Calculated properties

| crystal | space group | functional | result |
|---|---|---|---|
| C8H7NO2S | P21/c | HSE06 | theoretical E<sub>gap</sub> 4.42 eV |
| orthorhombic Mg<sub>2</sub>Ni<sub>2</sub>Ga | Immm, #71 | r2SCAN | d<sub>NN</sub>(Ni–Ga) 2.35 angstrom; d<sub>NN</sub>(Mg–Ni) 2.70 angstrom |